Computed values

[PET-OMat-S (machine-learned potential)] Al3Pd2Nb [P4/mmm]: Voigt–Reuss–Hill shear modulus = 58.98 GPa, Hill Young's modulus E_H = 155.9 GPa, elastic modulus C11 = 235.6 GPa, elastic modulus C12 = 85.32 GPa, elastic modulus C13 = 127.0 GPa, elastic modulus C33 = 167.0 GPa
[PET-MAD-S 1.6 (machine-learned potential)] Hf4C2SbAs [P-6m2]: Voigt–Reuss–Hill shear modulus = 99.86 GPa, Hill Young's modulus E_H = 245.4 GPa, elastic modulus C11 = 247.6 GPa, elastic modulus C12 = 70.60 GPa, elastic modulus C13 = 110.5 GPa, elastic modulus C33 = 292.8 GPa
[DFT-PBEsol] CsSrSbBr6 [P312]: Voigt–Reuss–Hill shear modulus = 3.28 GPa, Hill Young's modulus E_H = 8.86 GPa, elastic modulus C11 = 18.96 GPa, elastic modulus C12 = 12.46 GPa, elastic modulus C13 = 7.54 GPa
[MACE-MPA-0 (machine-learned potential)] MgCdSTe [Pmc21]: Voigt–Reuss–Hill shear modulus = 14.92 GPa, Hill Young's modulus E_H = 40.05 GPa, Poisson's ratio from the Hill-averaged bulk and shear moduli = 0.342, polycrystalline longitudinal sound velocity = 3.887 km/s, shear sound speed (polycrystalline) = 1.905 km/s, elastic-constant Debye temperature T_D = 205.2 K
[PET-OMat-S (machine-learned potential)] VZn2O4 [C2/m]: Voigt–Reuss–Hill shear modulus = 50.22 GPa, Hill Young's modulus E_H = 134.5 GPa, Poisson's ratio from the Hill-averaged bulk and shear moduli = 0.340, polycrystalline longitudinal sound velocity = 6.501 km/s, shear sound speed (polycrystalline) = 3.204 km/s, elastic-constant Debye temperature T_D = 468.9 K
[DFT-HSE06] Bi4AuAg3Sr4 [P-43m]: Voigt–Reuss–Hill shear modulus = 18.76 GPa, Hill Young's modulus E_H = 49.04 GPa, highest Gamma-point phonon wavenumber of the calculated cell = 132.7 cm⁻¹, enthalpy of mixing ΔH_mix from the F-43m end members SrAuBi and SrAgBi = 1.800 meV/atom, Poisson's ratio from the Hill-averaged bulk and shear moduli = 0.307, polycrystalline longitudinal sound velocity = 2.953 km/s
[PET-OMat-S (machine-learned potential)] CuMn2V6Ti6 [Fmmm]: Voigt–Reuss–Hill shear modulus = 35.04 GPa, Hill Young's modulus E_H = 97.20 GPa, highest Gamma-point phonon wavenumber of the calculated cell = 277.8 cm⁻¹, enthalpy of mixing ΔH_mix from the I4/mmm end members Ti2V2Mn and Ti2V2Cu = 6.351 meV/atom, Poisson's ratio from the Hill-averaged bulk and shear moduli = 0.387, polycrystalline longitudinal sound velocity = 5.649 km/s
[DFT-r2SCAN] Ba4GeTeI2 [P2/m]: Voigt–Reuss–Hill shear modulus = 12.45 GPa, Hill Young's modulus E_H = 31.36 GPa, Poisson's ratio from the Hill-averaged bulk and shear moduli = 0.259, polycrystalline longitudinal sound velocity = 2.873 km/s, shear sound speed (polycrystalline) = 1.638 km/s, elastic-constant Debye temperature T_D = 152.5 K
[MACE-MPA-0 (machine-learned potential)] Rh3CoMg4Si2 [Amm2]: Voigt–Reuss–Hill shear modulus = 38.80 GPa, Hill Young's modulus E_H = 103.9 GPa, highest Gamma-point phonon wavenumber of the calculated cell = 377.2 cm⁻¹, enthalpy of mixing ΔH_mix from the P4/mbm end members Mg2Co2Si and Mg2Rh2Si = 0.113 meV/atom, Poisson's ratio from the Hill-averaged bulk and shear moduli = 0.339, polycrystalline longitudinal sound velocity = 5.357 km/s
[PET-OMAD-S (machine-learned potential)] Sn2Pb8Se6TeS3 [Pm]: Voigt–Reuss–Hill shear modulus = 22.67 GPa, Hill Young's modulus E_H = 58.67 GPa, highest Gamma-point phonon wavenumber of the calculated cell = 196.2 cm⁻¹, enthalpy of mixing ΔH_mix from the R3m end members Pb4SnSe3Te2 and Pb4SnSe3S2 = 6.907 meV/atom, Poisson's ratio from the Hill-averaged bulk and shear moduli = 0.294, polycrystalline longitudinal sound velocity = 3.162 km/s
[PET-OMAD-S (machine-learned potential)] Hf5CN4 [I4/mmm]: Voigt–Reuss–Hill shear modulus = 164.1 GPa, Hill Young's modulus E_H = 406.7 GPa, elastic modulus C11 = 466.4 GPa, elastic modulus C12 = 207.8 GPa, elastic modulus C13 = 105.8 GPa, elastic modulus C33 = 566.8 GPa
[MACE-MPA-0 (machine-learned potential)] Mn3SiC [I4/mcm]: Voigt–Reuss–Hill shear modulus = 72.98 GPa, Hill Young's modulus E_H = 192.6 GPa, elastic modulus C11 = 344.4 GPa, elastic modulus C12 = 105.9 GPa, elastic modulus C13 = 99.80 GPa, elastic modulus C33 = 305.7 GPa